Calculated properties

1. MgCd₃Hg₂S₆ [P3m1]: N12 formation energy -0.5 eV per atom
2. TiNbAu [P4/nmm], 8 GPa: r²SCAN density of states within about 0.2 eV of the Fermi level 0.842 states/eV per atom
3. LaIrAl [P6̄2m]: GGA-PBEsol volume 20 Å³ per atom
4. ZrPtNiZn [I4̄m2]: PET-OMat-S (machine-learned potential) formation energy -0.6 eV per atom
5. MgSiP₂O₈ [C2/m]: WC (remark: doubtful: it includes the strain energy of another functional's geometry) formation energy -2.4 eV per atom
6. Nb₅TaC₃N₃ [P3m1]: r²SCAN computed band gap 0.0 eV
7. ordered Ba₀.₇₅Ca₀.₂₅Te [Cmmm], +2% (001) biaxial strain, out-of-plane dimension fixed: GGA-PBEsol static dielectric constant 15
8. AuPt₂Zn [I4̄m2]: r²SCAN density 17.54 g/cm³, mean distance to the nearest neighbour 2.774 Å, lattice constant a 4.020 Å, lattice constant c 7.647 Å, mean distance from the Pt site to its 12 nearest neighbours 2.797 Å
9. AgGaSSe [C2/m]: rVV10 volume 24 Å³ per atom
10. MgCd₅S₂Te₄ [P3m1], 3 GPa: r2SCAN+D3(BJ)-ATM volume 29 Å³ per atom
11. ordered ZrS₀.₅Se₀.₅Te [P3m1]: LDA density of states within about 0.2 eV of the Fermi level 0.284 states/eV per atom
12. AcScSeO₆ [P312], using the AcScTeO₆ cell parameters: HSE06+BSE binding energy of the lowest direct exciton 0.884 eV, refractive index at 589 nm with excitons 2.038
13. KAlSe₂ [C2]: PET-MAD-S 1.6 (machine-learned potential) formation energy -1.3 eV per atom
14. AgPS [Pnma], 4.5 GPa: HLE17 computed band gap 0.8 eV
15. LaCoAgSi₂ [F222]: r²SCAN density 6.609 g/cm³, mean distance to the nearest neighbour 2.615 Å, mean distance from Ag to its 4 nearest neighbours 2.500 Å, mean distance from Co to its 4 nearest neighbours 2.500 Å
16. HfSn₂PtS₈ [C2/m], -3% biaxial strain parallel to (100): HSE computed band gap 1.5 eV